Computed values

near-interface V_O plus N for SiO2 on Si(001) (interface model 3), in the amorphous SiO2, 0.4 Å away from interface 1
functional: HISS
remark: one site in one model; the defect moves or rebonds away from this site; its rebonding leaves an atom further out short of a bond; the same calculation in HSE06 missed its lab check
energy of the +1/0 charge transition level above the valence-band maximum of silicon: 0.99 eV

interstitial H near the interface of Si2N2O on Si(001), 0.1 Å into the amorphous Si2N2O from interface 2, bonded to 1 N at charge +1, bonded to 1 Si at charge -1
functional: HISS
remark: one site in one model; its depth differs with its charge; the same calculation in HSE06 missed its lab check
energy of the +1/-1 charge transition level above the valence-band maximum of silicon: 1.24 eV

Si dangling bond (backed by two Si and one O) with added O near the interface of HfO2/SiO2 on Si(001), bottom interface Si(001)/SiO2, no. 4, 0.5 Å on the Si side
functional: HSE
remark: one site in one model; one charge is only metastable; a lower structure may be missing; the passivant also bonds to other atoms; includes a wider rearrangement of the stack; this method missed its lab check
energy of the 0/-1 charge transition level above the valence-band maximum of silicon: -0.29 eV

interstitial Si near the interface of Si4O5N2 on Si(001), 1.2 Å into the Si from interface 1, bonded to 1 N + 1 O + 1 Si at charge +2, bonded to 1 N + 3 Si at charge 0
functional: TASK
remark: one site in one model; a metastable level in HSE06; the same calculation in HSE06 missed its lab check
energy of the +1/0 charge transition level above the valence-band maximum of silicon: 0.13 eV

interstitial H near the interface of HfO2 on Si(001), 7.9 Å into the Si from interface 2, the lower (001) face of Si against HfO2, bonded to 2 Si at charge +1, bonded to 1 Si at charge -1
functional: r²SCAN
remark: one site in one model; a metastable level in HSE06; the same calculation in HSE06 missed its lab check
energy of the +1/0 charge transition level above the valence-band maximum of silicon: 0.54 eV

near-interfacial V_N (Cl added) in Si3N4/Si(001), located in Si, interface 1 at a distance of 0.1 Å
functional: r²SCAN
remark: one site in one model; one charge is only metastable; includes a wider rearrangement of the stack; the same calculation in HSE06 missed its lab check
energy of the -1/-2 charge transition level above the valence-band maximum of silicon: 1.19 eV